DFT results

At the transition-state theory on r2SCAN+rVV10 (no better than guessing on published processes) level, the initial uptake of RuO4 after the inhibitor thiophene (100 Pa; a full layer wherever it stays) on bare (100)-oriented TiN relative to amorphous Si3N4 with surface group densities of 4.3 nm⁻² for NH2 and 4.3 nm⁻² for NH (precursor partial pressure 10 Pa) (remark: this method missed its lab check on sticking probabilities; first steps on ideal surfaces, not a film's selectivity; one patch of a glass that a learned potential made; the limits are for a further step that takes 1 s or no time; the slab has a lower form; this approach missed its lab check on selectivity) shows a lower-bound estimate of the decadic logarithm of the uptake-rate ratio of TiN(100) to Si3N4 at 150 °C of 7.5, a lower-bound estimate of the decadic logarithm of the uptake-rate ratio of TiN(100) to Si3N4 at 250 °C of 6.9, a lower-bound estimate of the decadic logarithm of the uptake-rate ratio of TiN(100) to Si3N4 at 350 °C of 6.4, an upper limit of the common logarithm of the ratio of the uptake rate on the (100) surface of TiN to that on Si3N4 at 150 °C of 10.4, an upper limit of the common logarithm of the ratio of the uptake rate on the (100) surface of TiN to that on Si3N4 at 250 °C of 9.2 and an upper limit of the common logarithm of the ratio of the uptake rate on the (100) surface of TiN to that on Si3N4 at 350 °C of 8.4.